Crystal	Symmetry	Case	Method	Remark	Result	experiment
Fe2V2O7	Fdd2, No. 43	-	PBE+U	-	theoretical band gap on the k-point mesh, which may exceed the true gap (0 if below 0.1 eV) 1.82 eV	-
ordered Hf0.5Zr0.25Ti0.25O2	P-42m, No. 111	-2.4% isotropic strain within the (001) plane	PBEsol	-	volume per atom 10 Å^3/atom	-
ScAg4	I4/m, No. 87	at 2 GPa	PBEsol	-	length of lattice vector a 6.486 Å; c 4.013 Å; density 9.371 g/cc; average distance from each atom to its closest neighbor 2.865 Å; min. Sc–1NN distance 2.872 Å; maximum first-shell bond length around scandium 2.901 Å	ScAg4 (MoNi4 type (D1a), I4/m) at ambient pressure: a = 6.574, c = 4.069 Å (powder)
CSi9	I-4	-	PBEsol	-	hole eff. mass (directional harmonic avg.) 0.348 m_e	-
NiRu	P4/mmm	on the lattice of NiCu	LDA	-	magnetization M 0.0 μ_B/atom	-
NaCl-type sodium iodide	-	-	PBE	-	hole eff. mass (directional harmonic avg.) 0.812 m_e	-
AuInMn3O8	Cm, No. 8	-	PBE	-	magnetization M 0.7 μ_B/atom	-
SnTiNb2S8	P3m1, No. 156	-	PET-MAD-S 1.6 (machine-learned potential)	doubtful: it includes the strain energy of another functional's geometry	heat of formation -1.1 eV/atom	-
wurtzite magnesium selenide	P63mc, No. 186	-	LAK	-	volume per atom 27 Å^3/atom	-
B2 ZrCu	-	-	PBE	-	volume per atom 17 Å^3/atom	-
NaLiCu2Se2	P4mm	+3% uniaxial strain along [001]	PBEsol	-	lowest q = 0 optical phonon frequency ν_opt (minus sign if imaginary) 66.35 1/cm	-
Hf2TiVO8	Pm, No. 6	+0.75% isotropic strain within the (010) plane	PBEsol	-	magnetization M 0.1 μ_B/atom	-
TiMoN2	P-3m1, No. 164	-	r2SCAN+rVV10	doubtful	mean magnitude of the group velocity on the Fermi surface 3.452 10⁵ m/s	-
FeNiO2	P3m1, No. 156	-2.4% isotropic strain within the (0001) plane	PBE	-	length of lattice vector a 2.937 Å; c 15.26 Å; density 6.405 g/cc; average distance from each atom to its closest neighbor 2.108 Å; min. Fe–1NN distance 2.104 Å; maximum first-shell bond length around iron 2.148 Å	-
BaZrTe3	Pnma, No. 62	-	r2SCAN	-	G_VRH 19.48 GPa; Hill Young's modulus E_H 49.32 GPa; Poisson's ratio (Hill) 0.266; isotropic aggregate V_P 3.214 km s⁻¹; aggregate shear-wave velocity V_S 1.815 km s⁻¹	-
Zn8S5Se3	P3m1	-	PET-MAD-S 1.6 (machine-learned potential)	without LO-TO splitting	maximum zone-center phonon frequency (no LO-TO splitting) 336 1/cm	-
ordered Sn0.25Si0.75O2	Immm, No. 71	(010) biaxial strain, ε_∥ = +3%, ε_⊥ = 0	rigid-ion Morse (force field)	-	energy difference ΔE with respect to the unstrained lattice 31.08 meV/atom; mean in-plane stress σ_∥ (positive = tensile) 16.69 GPa	-
tungsten disulphide	-	ultrathin sheet	LDA	-	VBM depth below vacuum 6.0 eV	-
BeZn2	Amm2	+0.5% biaxial strain in the (100) plane	PBE	-	volume per atom 13 Å^3/atom	-
CaHfNi2C2	P-4m2	-3% biaxial strain in the (001) plane, other dimensions held	r2SCAN	-	theoretical E_g 0.0 eV	-
ordered Ta0.5Nb0.5C	R-3m, No. 166	+2.4% isotropic strain within the (0001) plane	PBEsol	-	volume per atom 11 Å^3/atom	-
nickel	Fm-3m, No. 225	-	RPBE	-	K_0 180 GPa	bulk modulus 186 GPa (300 K)
W2F5	C2/c, No. 15	cell parameters taken from Cr2F5	PBE	doubtful: the cells may be in different spin or electronic states, so their differences needn't come from the stated change	average distance from each atom to its closest neighbor 2.038 Å; mean radius of the first coordination shell around the tungsten site 2.080 Å	-
ordered Cd0.2Hg0.4Zn0.4S	Imm2, No. 44	+1.5% isotropic strain within the (010) plane	PBE	-	volume per atom 24 Å^3/atom	-
InGa4AlN6	P3m1, No. 156	-	PET-MAD-S 1.6 (machine-learned potential)	-	volume per atom 12 Å^3/atom	-
Sc6InN7	Immm, No. 71	-	LDA	-	length of lattice vector a 3.162 Å; b 4.462 Å; c 22.06 Å; density 5.149 g/cc; average distance from each atom to its closest neighbor 2.206 Å; min. Sc–1NN distance 2.178 Å	-
ordered W0.5Mo0.5S2	-	ultrathin sheet, +1.5% in-plane uniaxial strain perpendicular to the shortest lattice vector	HSE06	-	theoretical minimum direct band gap 2.131 eV	-
HfRu2IrO8	C2/m	+1.2% uniaxial strain along [100]	PBE	-	maximum first-shell bond length around iridium 2.039 Å; mean strain normal to the load axis -0.479 %	-
ordered BaZr0.5Ti0.5O3	P4/mmm, No. 123	+1.6% strain applied along the [001] axis	PBEsol	-	length of lattice vector a 4.085 Å; c 8.259 Å; density 6.141 g/cc; average distance from each atom to its closest neighbor 2.179 Å; min. Zr–1NN distance 2.043 Å; maximum first-shell bond length around zirconium 2.164 Å	-
ordered Cd0.5Zn0.5Ge2O5	Amm2, No. 38	-2.4% isotropic strain within the (001) plane	PBEsol	-	maximum first-shell bond length around zinc 2.280 Å; strain component in the direction normal to (001) 3.213 %	-
L12 LuAl3	-	+1% isotropic strain within the (001) plane	PBEsol	-	lowest q = 0 optical phonon frequency ν_opt (minus sign if imaginary) 176.7 1/cm	-
HfSiGe2	P-4m2	-	SCAN	-	near-Fermi-level density of states (DOS, window half-width ≈ 0.2 eV) 0.328 states/eV per atom; mean magnitude of the group velocity on the Fermi surface 3.528 10⁵ m/s	-